Simulation summary

| Compound | System | Method | Remark | Result |
|---|---|---|---|---|
| gaseous RuO2Br | name: bromodioxoruthenium | ωB97X-D3(BJ) | - | Ru partial atomic charge (Hirshfeld) 0.66 e; Hirshfeld charge q(O) per atom -0.27 e; Br partial atomic charge (Hirshfeld) -0.12 e; Hirshfeld spin on Ru 0.63; per-atom O Hirshfeld spin population 0.10; Hirshfeld spin on Br 0.17 |
| gaseous Ru(OH) | name: hydroxoruthenium | ωB97X-D3(BJ) | - | Ru partial atomic charge (Hirshfeld) 0.28 e; hydroxo ligand Hirshfeld charge q(OH) -0.28 e; Hirshfeld spin on Ru 2.85; Hirshfeld spin on the coordinated OH group 0.15 |
| gaseous RuH2F⁻ | triplet, anion of: fluorodihydridoruthenium | ωB97X-D3(BJ) | - | Ru partial atomic charge (Hirshfeld) -0.14 e; Hirshfeld charge q(H) per atom -0.19 e; F partial atomic charge (Hirshfeld) -0.49 e; Hirshfeld spin on Ru 1.94; per-atom H Hirshfeld spin population 0.00; Hirshfeld spin on F 0.06 |
| gaseous Ru(CNMe)⁻ | doublet, anion of: (methyl isocyanide)ruthenium | ωB97X-D3(BJ) | - | Ru partial atomic charge (Hirshfeld) -0.50 e; Hirshfeld charge on the methyl isocyanide ligand -0.50 e; Hirshfeld spin on Ru 1.09; Hirshfeld spin population on the methyl isocyanide ligand -0.09 |
| gaseous Ru(CO)3(NMe3)⁻ | doublet, anion of: tricarbonyl(trimethylamine)ruthenium | ωB97X-D3(BJ) | - | Ru partial atomic charge (Hirshfeld) 0.06 e; least positive Hirshfeld partial charge among the CO ligands -0.38 e; max. signed Hirshfeld charge on one CO ligand -0.35 e; Hirshfeld charge on the trimethylamine ligand 0.04 e; Hirshfeld spin on Ru 0.44; lowest net spin N_α − N_β on one CO ligand (Hirshfeld partitioning) 0.11 |
| gaseous RuF(NH2)⁺ | quartet, cation of: amidofluororuthenium | ωB97X-D3(BJ) | - | Ru partial atomic charge (Hirshfeld) 0.99 e; F partial atomic charge (Hirshfeld) -0.16 e; Hirshfeld partial charge on the amido ligand 0.17 e; Hirshfeld spin on Ru 2.67; Hirshfeld spin on F 0.24; Hirshfeld-integrated spin density on the amide (NH2) ligand 0.08 |
| gaseous RuFCl3 | name: trichlorofluororuthenium | ωB97X-D3(BJ) | a ground state's spin is unsure | Ru partial atomic charge (Hirshfeld) 0.61 e; F partial atomic charge (Hirshfeld) -0.22 e; Hirshfeld charge q(Cl) per atom -0.13 e |
| gaseous Ru(CO)3⁺ | doublet, cation of: tricarbonylruthenium | ωB97X-D3(BJ) | - | Ru partial atomic charge (Hirshfeld) 0.55 e; least positive Hirshfeld partial charge among the CO ligands 0.11 e; max. signed Hirshfeld charge on one CO ligand 0.17 e; Hirshfeld spin on Ru 0.98; Hirshfeld spin per CO 0.01 |
| gaseous RuClBr2⁻ | quintet, anion of: dibromochlororuthenium | ωB97X-D3(BJ) | - | Ru partial atomic charge (Hirshfeld) 0.26 e; Cl partial atomic charge (Hirshfeld) -0.42 e; Hirshfeld charge q(Br) per atom -0.42 e; Hirshfeld spin on Ru 3.27; Hirshfeld spin on Cl 0.24; per-atom Br Hirshfeld spin population 0.24 |
| gaseous RuCl4⁻ | quartet, anion of: ruthenium tetrachloride | ωB97X-D3(BJ) | - | Ru partial atomic charge (Hirshfeld) 0.37 e; Hirshfeld charge q(Cl) per atom -0.34 e; Hirshfeld spin on Ru 2.45; per-atom Cl Hirshfeld spin population 0.14 |
| gaseous Ru(dmbd)(CO)2⁻ | doublet, anion of: dicarbonyl(2,3-dimethylbutadiene)ruthenium | ωB97X-D3(BJ) | - | Ru partial atomic charge (Hirshfeld) 0.18 e; Hirshfeld charge on the 2,3-dimethylbutadiene ligand -0.60 e; Hirshfeld charge q(CO) of each carbonyl ligand -0.28 e; Hirshfeld spin on Ru 0.56; Hirshfeld spin population on the 2,3-dimethylbutadiene ligand 0.17; Hirshfeld spin per CO 0.13 |
| gaseous RuI3⁺ | quintet, cation of: ruthenium triiodide | ωB97X-D3(BJ) | a ground state's spin is unsure | Ru partial atomic charge (Hirshfeld) 0.46 e; lowest I Hirshfeld atomic charge 0.15 e; most positive stockholder (Hirshfeld) charge of any I atom 0.24 e; Hirshfeld spin on Ru 2.58; minimum I atomic spin population (Hirshfeld) 0.46; maximum Hirshfeld net spin (α − β) at any one iodine centre 0.49 |
| gaseous RuF3Cl⁺ | doublet, cation of: chlorotrifluororuthenium | ωB97X-D3(BJ) | a ground state's spin is unsure | Ru partial atomic charge (Hirshfeld) 1.07 e; lowest F Hirshfeld atomic charge -0.09 e; most positive stockholder (Hirshfeld) charge of any F atom -0.07 e; Cl partial atomic charge (Hirshfeld) 0.17 e; Hirshfeld spin on Ru 0.62; minimum F atomic spin population (Hirshfeld) 0.04 |
| gaseous Ru(dmbd)(CO)⁺ | doublet, cation of: carbonyl(2,3-dimethylbutadiene)ruthenium | ωB97X-D3(BJ) | - | Ru partial atomic charge (Hirshfeld) 0.53 e; Hirshfeld charge on the 2,3-dimethylbutadiene ligand 0.39 e; CO ligand charge (Hirshfeld) 0.09 e; Hirshfeld spin on Ru 1.00; Hirshfeld spin population on the 2,3-dimethylbutadiene ligand 0.00; Hirshfeld spin population on the carbonyl ligand 0.00 |
| gaseous RuCl(CO)3⁺ | singlet, cation of: tricarbonylchlororuthenium | ωB97X-D3(BJ) | - | Ru partial atomic charge (Hirshfeld) 0.57 e; Cl partial atomic charge (Hirshfeld) -0.10 e; least positive Hirshfeld partial charge among the CO ligands 0.16 e; max. signed Hirshfeld charge on one CO ligand 0.18 e |
| gaseous RuF(CO) | name: carbonylfluororuthenium | ωB97X-D3(BJ) | - | Ru partial atomic charge (Hirshfeld) 0.52 e; F partial atomic charge (Hirshfeld) -0.41 e; CO ligand charge (Hirshfeld) -0.10 e; Hirshfeld spin on Ru 2.92; Hirshfeld spin on F 0.05; Hirshfeld spin population on the carbonyl ligand 0.03 |